Calculated properties

Within PBEsol on HSE06 geometries, Co_Ga in wurtzite GaN [P6₃mc] (charge +1, spin 5/2, about C3v symmetry, nucleus: Ga with 4 N at 1.94 to 1.99 Å, 3.2 Å from the atom with the most spin, mean of 3 alike) (remark: the isotropic part lacks core polarization) is found to have an isotropic ⁶⁹Ga hyperfine coupling a of 2.96 MHz and an axial ⁶⁹Ga hyperfine coupling b (A∥ = a + 2b) of 1.85 MHz.